Simulation summary

Calculations on In4S9Sb2 in P-3c1, #165 with r²SCAN yield a net spin moment of 0.0 μB/atom.
With r²SCAN, we obtain for CoFe3Li4O8 in Pmma, #51 a net spin moment of 0.0 μB/atom.
Calculations on CoFe3N4 in P-43m, #215 with r²SCAN yield a site magnetic moment (max.) of 2.99 μ_B, a Js of 0.16 T and an absolute DOS spin polarization at EF of 35 %.
With r²SCAN+rVV10, we obtain for Y4Bi2O in I4/mmm a K0 of 75 GPa.
Calculations on the (40-1) facet of Co2Se13Ta4 in C2/m, #12 (no spin) with r²SCAN+rVV10 yield a work function φ of 4.9 eV.
With r²SCAN+rVV10, we obtain for Cd2ClP in Pna21, #33 a V/N of 27 Å3/atom.
With r²SCAN+rVV10, we obtain for Al3As6In4LiTe2 in P-4, #81 a net spin moment of 0.0 μB/atom.
With r²SCANh, we obtain for pyrite-type osmium ditelluride a net spin moment of 0.0 μB/atom.
With HSE, we obtain for alpha-bismuth stannate in Cc, #9 a calculated VBM–CBM gap of 3.8 eV. In experiments on Bi2Sn2O7 (phase not stated), the optical gap is 2.75 eV (Tauc plot, hydrothermal powder, UV-vis diffuse reflectance).
Calculations on barium oxide (BaO) in P63/mmc, #194 with r²SCAN+rVV10 yield an average surface energy of the equilibrium crystal shape of 0.78 J m⁻², a percentage of total facet area from the dominant form in the equilibrium morphology of 44 %, an ECS flatness of 1, an elongation of the Wulff shape of 1.13, a sphericity of the Wulff shape of 0.95 and a formation energy of a 5 nm nanoparticle of -2.696 eV per atom.
With r²SCAN with the RPA's correction, we obtain for TaAu2 in Immm a mean energy of a vacancy set including the random-phase approximation correction of 1.38 eV.
Calculations on BiMg2HgAl5Te9 in P1 with r²SCAN+rVV10 yield a K0 of 32 GPa.